First-principles data

Be₄GeTe₅ in P3m1, #156 by r²SCAN+rVV10 → enthalpy of formation -0.33 eV atom⁻¹
PrRe4B4 in P42/n, (100) surface by r²SCAN → work function φ 4.72 eV
HoRhGe₂(105) slab in Immm, #71 by r²SCAN → specific surface energy 1.19 J/m²
Ti₂Ni₂GeSi in P4̄m2, #115 by r²SCAN → incompressibility 165 GPa
PbSn₂PoTe₂(001) slab in Pnma, #62 by r²SCAN+rVV10 → specific surface energy 0.35 J/m²
AgGe2P3 in Imm2 by r²SCAN+rVV10 → enthalpy of formation 0.00 eV atom⁻¹
MgZn₄S₅ in Cmc2₁, #36 by r²SCAN+rVV10 → r2SCAN phonon thermal conductivity in the a direction at 300 K from Boltzmann transport theory 14.32 W m⁻¹ K⁻¹, lattice thermal conductivity along the b axis at 300 K (BTE, r2SCAN) 17.32 W m⁻¹ K⁻¹, r2SCAN BTE lattice thermal conductivity along c at 300 K 18.88 W m⁻¹ K⁻¹, κ-weighted median phonon MFP (r2SCAN, BTE, 300 K) 283.5 nm, κL (avg., isotopically pure, 300 K, r2SCAN-BTE) 17.45 W m⁻¹ K⁻¹, four-phonon (4ph) share of scattering among the phonons responsible for heat transport at 300 K from the Peierls–Boltzmann equation in r2SCAN 13.5 %
BaPb₃O in P4/nmm, #129 by r²SCAN → incompressibility 45 GPa
CoTiTe in F-43m by r²SCAN (remark: the magnetic order is undecided) → total magnetic moment per atom 0.20 μB/atom
RuN3F2 in P-1 by r²SCAN+rVV10 → shear modulus G 11 GPa, Young modulus 28 GPa
Na₂LaSbS₄ in C2, #5 by HSE → theoretical bandgap 2.01 eV
Sr₃Lu₄O₉ in R32, #155 by r²SCAN0 → theoretical minimum vertical gap between the valence and conduction bands 5.74 eV, crystal density 7.55 g/cm^3, decomposition energy ΔEd (compound minus competing phases) 75 meV per atom
Mo₈Si₁₅ in C2/m, #12 by r²SCAN → crystal density 6.38 g/cm^3, decomposition energy ΔEd (compound minus competing phases) 41 meV per atom, cohesive energy Ec 5.43 eV atom⁻¹, density of states at the Fermi level 0.18 per eV per atom
FeNiGe₂P₆ in C2, #5 by r²SCAN → average volume per atom 15.7 A^3/atom
Be₆Al₄Si₈C₁₁N₄ in P3m1, #156 by r²SCAN+rVV10 → crystal density 3.09 g/cm^3, cohesive energy Ec 6.08 eV atom⁻¹
A15 Mo₃Ge(211) slab by r²SCAN → specific surface energy 2.55 J/m²